First-principles data

compound  space group  case  theory  remark  result
a-InGaZnO (In:Ga:Zn = 2:3:1)  -  Ga atom (with a share of the trapped electrons; neighbours O at 1.89, 1.91 and 2.01 Å; nearest metal Ga at 2.60 Å; 1.58 Å from the defect) at an O vacancy with one H 2.1 Å away (charge -1; as H on metal; the missing O was bonded to 1 In and 2 Ga; the metals nearest to the vacant site are Ga at 1.6 Å, Ga at 1.6 Å, In at 2.3 Å, Ga at 3.5 Å and Ga at 3.8 Å)  LAK on r2SCAN geometries  such values missed their lab check; a learned potential made the glass; metals trap two of the electrons, and in HSE06 such forms are almost never as stable as charge +1  quadrupole coupling C_Q of ⁷¹Ga -23.2 MHz; field-gradient asymmetry η 0.78
ordered Hf0.5Zr0.5O2  Pc, monoclinic  Mg–Y defect pair (Mg_Hf–Y_Hf), polar orthorhombic phase, Hf and Zr in alternate (001) planes, charge -1, atom: O with 1 O at 1.51 Å, 1 Mg at 1.99 Å, 1 Zr at 2.22 Å and 1 Y at 3.05 Å, 2.0 Å from the defect  PBEsol ΔSCF on r2SCAN geometries  such values missed their lab check; less sure, as charge may have moved towards the hole  core-level O 1s binding-energy shift (relative to the same site in the perfect crystal) 1.98 eV; core-level O 1s binding-energy shift (relative to the mean over O's sites in the perfect crystal) 1.75 eV
O vacancy with 2 N in place of 2 O beside it near the interface of amorphous Al2O3 on β-Ga2O3(-201)  -  1.1 Å deep, β-Ga2O3 side of interface 1  HISS  one site in one model; a metastable level in HSE06; the same calculation in HSE06 missed its lab check  transition level above valence band of β-Ga2O3 (0/-1) 4.08 eV; transition level above valence band of β-Ga2O3 (-1/-2) 3.92 eV
SrTiO3 in non-crystalline form  -  reaction Sr-O + H2 → Sr-H + H-O of one molecule with one Sr-O bond, for one 2.54 Å bond chosen for a low-energy transition state, attacked Sr bonded to 7 O, leaving O bonded to 1 Ti and 3 Sr at 100°, 104° and 146° to that bond  PBE0-D3(BJ) on r2SCAN+rVV10 geometries  not checked against measurements; a learned potential made the glass; other bonds change too; the search is unsure in glasses with a metal  energy of the molecule beside the bond before it reacts (relative to the free gas and the empty glass) -0.08 eV
ZrSSe (Se-Zr-S from the bottom) on SnSe2 bilayer in AbC BcA stacking  -  stacking order: bottom → top, anions: uppercase, in-plane lattices: strained to match  HSE06 on r2SCAN+rVV10 geometries  not checked against measurements  valence band maximum relative to the vacuum above (at 0.22 of the way from Γ to M) -6.304 eV; share of the valence band maximum on layer 1 from the bottom 99 %; share of the valence band maximum on layer 2 from the bottom 1 %; conduction band minimum relative to the vacuum above (at M) -5.001 eV; share of the conduction band minimum on layer 1 from the bottom 48 %; share of the conduction band minimum on layer 2 from the bottom 52 %
diamond cubic Si  Fd-3m  interstitial Cu, charge 0, spin 1/2, about Td symmetry, nucleus: Si with 4 Si at 2.36 Å, 7.09 Å from the atom with the most spin, mean of 4 alike  hybrid DFT (HSE06)  probably depends on the cell's size; rough, as it's sensitive to the k-mesh; the isotropic part lacks core polarization  principal ²⁹Si hyperfine value (smallest in size) -6.55 MHz; principal ²⁹Si hyperfine value (middle in size) -6.55 MHz; principal ²⁹Si hyperfine value (largest in size) -6.75 MHz
Ru(CH3COCHCOCH3)3 on the Al/Ru-terminated (110) facet of RuAl  -  acac: acetylacetonate  rev-vdW-DF2  -  shortest bond from adsorbate Ru to surface Ru 2.64 Å; shortest bond from adsorbate Ru to surface Al 2.66 Å; shortest bond from adsorbate C to surface Ru 2.17 Å; shortest bond from adsorbate O to surface Al 1.91 Å; shortest bond from adsorbate O to surface Ru 2.05 Å; longest C-C bond length within the adsorbate 1.52 Å
Zn_In with added H near the a-HfO2/a-In2O3 interface  -  3.1 Å into the a-In2O3 from interface 1  hybrid DFT (HSE06)  one site in one model; its depth differs with its charge; not checked against measurements  binding energy (positive if bound) relative to interstitial H 4.9 Å into the amorphous In2O3 (Fermi level at the CBM of amorphous In2O3) 0.59 eV
Si–Ge bond cleavage in SiH2(GeH3)-GeH3 (a cluster model of SiGe) by OH⁻ in aqueous solution  -  extra explicit waters: 4, etchant: 1 M, mechanism: associative  ωB97M-V/C-PCM//B3LYP-D4  this method missed its lab check; no saddle was found, so a constrained structure stands in for it  Gibbs energy of the second transition state relative to the separated reactants (Si-Ge breaks, 25 °C) 34.9 kJ/mol
interstitial oxygen in low-density amorphous InGaZnO4 (5.24 g/cm³)  -  -  HSE06 (relaxed in HSE06)  a learned potential made the glass; not checked against measurements, and a related check on crystals missed  standard deviation over sites of the transition level (0/-1) 0.29 eV; standard deviation over sites of the transition level above valence band (0/-1) 0.28 eV
GaN  -  Fe–Sc defect pair (Fe_Ga–Sc_Ga), charge 0, spin 5/2, about C1 symmetry, nucleus: Ga with 4 N at 1.94 to 1.95 Å, 3.21 Å from the atom with the most spin  hybrid DFT (HSE06)  the isotropic part lacks core polarization  isotropic ⁶⁹Ga hyperfine coupling a 6.73 MHz; axial ⁶⁹Ga hyperfine coupling b (A∥ = a + 2b) 1.01 MHz
diffusion of N through the fcc Au lattice  -  -  DFT-PBEsol  the same calculation in r2SCAN missed its lab check  migration barrier of the interstitial N 0.73 eV
reaction SiHCl3* → SiHCl2* + Cl* on Si-terminated PtSi(011) (axes b < a < c) precovered with 6.3 Cl per nm²  -  supercell area of 1.58 nm²  optB88-vdW//rev-vdW-DF2  the same calculation in rev-vdW-DF2 missed its lab check on clean surfaces' barriers; the barrier may be too high, as the path starts above the reactants' lowest state; the surface itself rearranges; the clean surface's value is doubtful; it binds differently on the clean surface  energy of the transition state less that on the clean surface, both relative to the gas 1.90 eV
a shorted capacitor of tetragonal (P4mm) KNbO3 (001) between Rh(001) electrodes  -  16 cation planes thick, ending in NbO2 below and KO above, fcc Rh strained to fit the film, abrupt single-domain model, polarized toward the top interface, reached by spontaneous reversal from the opposite polarity, planes counted from the interface that the polarization points away from  r2SCAN+rVV10  not checked against measurements  out-of-plane polar cation-anion offset in cation plane 1 0.05 Å; out-of-plane polar cation-anion offset in cation plane 2 0.14 Å; out-of-plane polar cation-anion offset in cation plane 3 0.15 Å; out-of-plane polar cation-anion offset in cation plane 4 0.10 Å; out-of-plane polar cation-anion offset in cation plane 5 0.15 Å; out-of-plane polar cation-anion offset in cation plane 6 0.10 Å
Hf-substituted α-Ga2O3 (R-3c, 1.56% Hf on the Ga site, 6.5×10²⁰ cm⁻³)  -  neutral dopants in a periodic supercell, undoped r2SCAN lattice parameters, without SOC  DFT (r2SCAN)  not checked against measurements  number of free electrons per dopant 1
bare α-Al2O3(1-102)  -  etch step *Al + *OH + HCl(g) → *Al-Cl + H2O(g) (HCl turning OH into H2O; once the site has reacted with 1 HCl), 1.22 nm² cell  r2SCAN+rVV10  -  calculated gap of the thin slab with its surface states (before the step) 4.71 eV; calculated gap of the thin slab with its surface states (after the step, with any gaseous product gone) 4.30 eV
hydroxylated α-cristobalite SiO2(101) (single silanols, 4.9 OH/nm²)  -  band of the umbrella of SiH3 bonded to O (one mode per cell) at the reacting site after the step O-H* + SiH3(NiPr2) → O-SiH3* + HNiPr2, 1.6 nm² surface cell  DFT-PBEsol  not checked against measurements; another conformer than in r2SCAN+rVV10; the product may have lower forms  infrared intensity (per cell, field normal to the surface) 130 km/mol
interstitial H near the interface of amorphous ZrO2 on amorphous Al2O3  -  5.8 Å into the amorphous ZrO2 from interface 2, bonded to 1 O at charge +1, bonded to 2 Zr at charge -1  hybrid DFT (HSE06)  one site in one model; the H stays a proton, with its electrons on the stack's own atoms  largest Hirshfeld spin of one atom, on Zr (charge state 0) 0.34 μB
a-InGaZnO (In:Ga:Zn = 1:1:4)  -  Ga atom (bonded to 4 O; 2.90 Å from the defect) at interstitial H (charge -1; as a hydroxyl; nearest metals Ga at 2.5 Å, Zn at 2.6 Å, Zn at 2.6 Å, Zn at 2.9 Å and Ga at 2.9 Å)  HSE06 on r2SCAN geometries  such values missed their lab check; a learned potential made the glass; it may ionize in a larger cell; metals trap two of the electrons, and in HSE06 such forms are almost never as stable as charge +1  quadrupole coupling C_Q of ⁷¹Ga 9.0 MHz
shorted MFM stack of RuAl(110)/o-Hf0.5Zr0.5O2(001) (Pca21)/RuAl(110)  -  8 cation planes thick, ordered alloy, CsCl-type RuAl strained to fit the film, abrupt single-domain model, polarization counted from cubic fluorite, with 1/2 O added for each outermost cation at its top interface  spin-polarized r2SCAN+rVV10 on geometries relaxed without spin  not checked against measurements  energy difference between the polarities (polarized up minus down) -0.24 J/m²
β-Ga2O3  C2/m, monoclinic  Fe–H defect pair (Fe_Ga–H_i), charge 0, spin 2, on the Ga site with 6 O at a mean 2.00 Å, about C1 symmetry, nucleus: O with 3 Ga at 1.85 to 2.08 Å and 1 Fe at 2.07 Å, 2.07 Å from the atom with the most spin  PBEsol on HSE06 geometries  -  isotropic ¹⁷O hyperfine coupling a -9.45 MHz; axial ¹⁷O hyperfine coupling b (A∥ = a + 2b) -2.20 MHz; quadrupole coupling eQVzz/h of ¹⁷O -2.94 MHz; net spin on the atom (in its Voronoi cell) 0.073 electrons
perovskite GdScO3  -  (111) film at -2% biaxial strain, space group P21/c, pseudocubic axes a ≤ b ≤ c, single domain at 0 K and fixed strain  DFT (LDA)  not checked against measurements  mean static permittivity 23.6; static permittivity normal to the film 23.8; static permittivity along a 24.7; static permittivity along b 23.0; static permittivity along c 23.0
reaction Ni(CH2CHCH2)(Cp)* → Ni(CH2CHCH)(Cp)* + H* on Ni-terminated δ-Ni2Si(100) (axes b < a < c) precovered with 22.9 Ni per nm²  -  supercell area of 1.05 nm²  harmonic transition-state theory on optB88-vdW//rev-vdW-DF2  the same calculation in rev-vdW-DF2 missed its lab check on clean surfaces' barriers; an adsorbate's ring lies on the surface, and has nearly left its metal; an adsorbed state may be short-lived; the barrier may be too high, as the path starts above the reactants' lowest state; the program warned about an electronic state; may be too fast, as any rise to the separated fragments isn't counted  log10 of the forward rate constant in s⁻¹ (200 °C) 8.5; log10 of the forward rate constant in s⁻¹ (300 °C) 9.2; log10 of the forward rate constant in s⁻¹ (400 °C) 9.7
gas-phase protonolysis CpNi(NO) + HCOOH → Ni(HCOO)(NO) + CpH  -  -  PW6B95-D3(BJ)//ωB97X-D3(BJ)  the same calculation in ωB97M-V missed its lab check on activation energies; spin-contaminated; part of the path wasn't followed, so the barrier may be higher  activation enthalpy at 298 K (from separated reactants, singlet path) 78.1 kJ/mol